Computed values

Task: estimate the rSCAN result for the (10-10) surface of wurtzite SiC (8.0 Å film, hydrogen-capped).
Answer: VBM depth below vacuum 5.2 eV

Q: What does PBEsol give for a (110) film of AlP (about 10 Å thick, with As for the outermost P)?
A: The VBM depth below vacuum is 5.5 eV.

Q: What does PBE+D3(BJ) give for an atomically thin sheet of Sb2STe2 (R3m) (2 layers) (remark: doubtful)?
A: The VBM depth below vacuum is 4.2 eV.

Task: estimate the PBEsol result for the (100) surface of alpha-cristobalite GeO2 (P4_12_12) (9.9 Å film).
Answer: VBM depth below vacuum 8.3 eV

Q: What does PBEsol give for the (11-20) surface of GaAlBi2 (P3m1) (8.9 Å film)?
A: The VBM depth below vacuum is 4.5 eV.

Task: estimate the r²SCAN result for the (110) surface of NaCl-type SrO (5.4 Å film).
Answer: VBM depth below vacuum 2.9 eV

Q: What does r²SCAN give for a sheet of Sb2Te3 (R-3m) (3 layers)?
A: The VBM depth below vacuum is 4.5 eV.

Q: What does r2SCAN+D3(BJ) give for the (010) surface of Al3NPSb (Cm) (3.6 Å film)?
A: The VBM depth below vacuum is 5.8 eV.

Q: What does PBE give for the (100) surface of In3Al2As2Sb3 (Imm2) (4.4 Å film)?
A: The VBM depth below vacuum is 4.9 eV.

Experimentally, NaCl (Fm-3m) has an ionisation energy of 8.54 eV (photoelectric threshold).
Q: What does PBE+D3 give for the (110) surface of NaCl (5.9 Å film)?
A: The VBM depth below vacuum is 6.1 eV.

Experimentally, Bi2O2Se (I4/mmm) has an ionisation energy of 5.1 eV (n-type, valence band level).
Q: What does PBE give for the (101) surface of Bi2O2Se (I4/mmm) (11.2 Å film)?
A: The VBM depth below vacuum is 4.6 eV.

Q: What does LDA give for the (110) surface of zinc-blende SnGe (8.6 Å film, hydrogen-capped)?
A: The VBM depth below vacuum is 4.6 eV.

Task: estimate the rev-vdW-DF2 result for the (110) surface of ZrPtSi (F-43m) (10.7 Å film).
Answer: VBM depth below vacuum 4.1 eV

Q: What does optB88-vdW give for an atomically thin sheet of BN (Fmm2) (1 layer)?
A: The VBM depth below vacuum is 6.0 eV.

Task: estimate the PBE result for a sheet of PtSSe (remark: doubtful).
Answer: VBM depth below vacuum 6.3 eV

Q: What does PBEsol give for the (100) surface of β-GeTe (12.0 Å film) (remark: doubtful: the cell's symmetry or starting geometry may have kept it from a lower structure)?
A: The VBM depth below vacuum is 4.2 eV.

Task: estimate the r2SCAN+D4 result for the (11-20) surface of CuPt-ordered InGaSb2 (R3m) (6.7 Å film).
Answer: VBM depth below vacuum 4.8 eV

Q: What does LDA give for the (10-10) surface of AgLiCl2 (R-3m) (6.4 Å film)?
A: The VBM depth below vacuum is 6.2 eV.

Task: estimate the HSE06@PBE result for a neutral sulfur vacancy (site 1 of 6) in a sheet of As2S3 (20-atom cell) (remark: doubtful).
Answer: VBM depth below vacuum 6.2 eV

Task: estimate the PW91 result for the (001) surface of SrNiO2 (Cmcm) (7.4 Å film).
Answer: VBM depth below vacuum 3.4 eV

Q: What does PBEsol give for the (100) surface of InAl2Sb3 (I-4m2) (8.9 Å film)?
A: The VBM depth below vacuum is 4.8 eV.

Task: estimate the r²SCAN result for the (11-20) surface of GaAl3N3P (P3m1) (6.6 Å film).
Answer: VBM depth below vacuum 5.1 eV

Task: estimate the WC result for the (0001) surface of β-Si3N4 (P6_3/m) (5.9 Å film).
Answer: VBM depth below vacuum 6.1 eV

Task: estimate the PW91 result for the (11-20) surface of TiSiC2 (P3m1) (9.7 Å film).
Answer: VBM depth below vacuum 4.3 eV

Task: estimate the MS2 result for the (10-10) surface of NiAs-type MgTe (18.3 Å film).
Answer: VBM depth below vacuum 5.9 eV

Q: What does r²SCAN give for an atomically thin sheet of BiSb3S4Te2 (remark: doubtful)?
A: The VBM depth below vacuum is 6.2 eV.

Task: estimate the LDA result for the (010) surface of Li2TaNbN4 (C2/m) (7.6 Å film).
Answer: VBM depth below vacuum 4.6 eV

Task: estimate the LDA result for the (11-20) surface of Li4NCl (R-3m) (5.4 Å film).
Answer: VBM depth below vacuum 3.2 eV

Q: What does PBE give for the (010) surface of alpha-HGaO2 (Pnma) (4.5 Å film)?
A: The VBM depth below vacuum is 8.4 eV.

Task: estimate the PBE result for the (100) surface of rutile HfO2 (P42/mnm) (4.9 Å film).
Answer: VBM depth below vacuum 7.7 eV

Q: What does HSE06 give for the (11-20) surface of InGaAlAs3 (P3m1) (4.2 Å film)?
A: The VBM depth below vacuum is 5.8 eV.

Q: What does PBEsol+D3(BJ) give for a neutral arsenic vacancy in a sheet of BAs (32-atom cell)?
A: The VBM depth below vacuum is 5.0 eV.